We ran r2SCAN on substitutional indium on the germanium site (In_Ge) in yttrium germanide (YGe) (Pnma) (1 out of 16) and found that its substitution energy is 0.84 eV. When substitutional tellurium on the titanium site (Te_Ti) in ramsdellite TiO2 (1 out of 16) is calculated with optB88-vdW (remark: doubtful: it includes the strain energy of another functional's geometry), the substitution energy is 7.34 eV. We ran r²SCAN+rVV10 on substitutional mercury on the zinc site (Hg_Zn) in Y-Hf-Zn compound YHfZn2 (P4/mmm) (1 out of 16) and found that its substitution energy is 0.07 eV. We ran r2SCAN on substitutional vanadium on the indium site in chalcopyrite CuInS2 (1 out of 8) and found that its substitution energy is -0.59 eV. When substitutional phosphorus on the carbon site (P_C) (site 2 of 8) in hafnium tantalum niobium carbide (Hf3Ta4NbC8) (Cm) (1 out of 24) is calculated with HSE06, the substitution energy is 1.20 eV. We ran r2SCAN on substitutional phosphorus on the sulfur site (P_S) (site 3 of 7) in cadmium mercury zinc sulfide (Cd4HgZn2S7) (Cm) (1 out of 21) and found that its substitution energy is 2.57 eV. When Cd substituting for Sc in MgScNO (P4/mmm) (1 in 8) is calculated with r2SCAN, the substitution energy is 6.69 eV. We ran r2SCAN on substitutional iron on the aluminum site (Fe_Al) (site 2 of 2) in ordered CoGa0.25Al0.75 (Pmmm) (1 out of 12) (remark: doubtful) and found that its substitution energy is 0.64 eV.